Simulation summary

A neutral Fe vacancy (6-fold site) in FeCo2 (R3m) (24-atom cell, Fe-rich) was studied in PET-OMat-S (machine-learned potential), where its formation energy equals 0.41 eV.
Within r2SCAN, Nb4VRu (Cmmm) is found to have a mean distance from V to its 8 nearest neighbours of 2.739 Å.
Within HISS, an Y_Hf center in HfS3 (P21/m) (1 out of 8) is found to have a calculated widest gap near the Fermi level of 1.852 eV, a calculated gap between filled and empty levels of 0.365 eV, a net spin moment of the cell of 1 μB and a largest spin moment on one atom of 0.094 μB. Experimentally, undoped HfS3 (ZrSe3 type, P21/m) has an optical gap of 1.95 eV (diffuse reflectance spectroscopy).
Within LAK, a Zn_Au center in AuCuF6 (R-3) (1 out of 4) is found to have a calculated gap between filled and empty levels of 0.000 eV.
Within r2SCAN, Rh8Co (1 0 0) (I4/mmm) (8.0 Å thick layer) (remark: not the ground state) is found to have a work function of 4.33 eV.
A 2D sheet of Sn2O3 (R-3) (2-layer-thick film) was studied in r2SCAN+rVV10, where its electron affinity equals 2.60 eV.
The (10-10) surface of Zr6GaBi2 (P-62m) (13.3 Å film) was studied in PET-OMat-S (machine-learned potential), where its surface energy equals 1.18 J/m².
Ir3Rh3Pt (R-3) was studied in MACE-MPA-0 (machine-learned potential), where its volume equals 14.4 Å³ per atom.